First-principles data

monoclinic HfO2 (P21/c), Si on Hf's site next to interstitial H, in its lowest form at each charge / DFT-r2SCAN (remark: not checked against measurements) / lowest principal value of the elastic dipole (positive if it expands the crystal) (charge +1, Fermi level at the valence band top): -3.5 eV / middle principal value of the elastic dipole (positive if it expands the crystal) (charge +1, Fermi level at the valence band top): 6.3 eV / highest principal value of the elastic dipole (positive if it expands the crystal) (charge +1, Fermi level at the valence band top): 12.3 eV
4H-SiC (P63mc), interstitial N, in its lowest form at each charge / DFT-r2SCAN (remark: not checked against measurements) / lowest principal value of the elastic dipole (positive if it expands the crystal) (charge -1, Fermi level at the valence band top): 5.8 eV / middle principal value of the elastic dipole (positive if it expands the crystal) (charge -1, Fermi level at the valence band top): 6.0 eV / highest principal value of the elastic dipole (positive if it expands the crystal) (charge -1, Fermi level at the valence band top): 34.2 eV
beta-Si3N4 (P6_3/m), substitutional Nb impurity at the Si site, in its lowest form at each charge / DFT-r2SCAN (remark: the supercell may bias an open shell's anisotropy; not checked against measurements) / lowest principal value of the elastic dipole (positive if it expands the crystal) (charge -1, Fermi level at the valence band top): 10.2 eV / middle principal value of the elastic dipole (positive if it expands the crystal) (charge -1, Fermi level at the valence band top): 23.6 eV / highest principal value of the elastic dipole (positive if it expands the crystal) (charge -1, Fermi level at the valence band top): 24.4 eV
w-AlN, interstitial Cr atom, in the lowest form on its migration path / DFT-r2SCAN (remark: the supercell may bias an open shell's anisotropy; not checked against measurements) / lowest principal value of the elastic dipole (positive if it expands the crystal) (charge 0): 4.0 eV / middle principal value of the elastic dipole (positive if it expands the crystal) (charge 0): 14.9 eV / highest principal value of the elastic dipole (positive if it expands the crystal) (charge 0): 14.9 eV
α-Al2O3 (R-3c), Ir on Al's site, in its lowest form at each charge / DD-r2SCAN (remark: the supercell may bias an open shell's anisotropy; not checked against measurements) / lowest principal value of the elastic dipole (positive if it expands the crystal) (charge +2, Fermi level at the valence band top): 5.8 eV / middle principal value of the elastic dipole (positive if it expands the crystal) (charge +2, Fermi level at the valence band top): 9.5 eV / highest principal value of the elastic dipole (positive if it expands the crystal) (charge +2, Fermi level at the valence band top): 24.0 eV